## Q³ α-cristobalite SiO2(101) surface (4.9 SiOH nm⁻²), band of the O-H stretch of OH bonded to Hf and Si (one mode per cell) at the reacting site before the step Hf-O-H* + SiH(NMe2)3 → Hf-O-SiH(NMe2)2* + HNMe2 (earlier: HfCl4 binds at O-H and loses Cl as HCl, then H2O replaces the grafted group's Cl with OH, releasing HCl (three times)), A_cell = 1.6 nm²
r2SCAN+rVV10 results
remark: not checked against measurements
IR band intensity per simulation cell (electric field along the surface normal): 14 km/mol

## dissociation step *MoO(OH)I2 → *MoOI2 + *OH on the (111) facet of Mo
harmonic transition-state theory on rev-vdW-DF2 results
remark: this method missed its lab check on barriers
log₁₀ of the forward rate constant kf (s⁻¹) at 200 °C: 10.4
log₁₀ of the forward rate constant kf (s⁻¹) at 300 °C: 11.0
log₁₀ of the forward rate constant kf (s⁻¹) at 400 °C: 11.4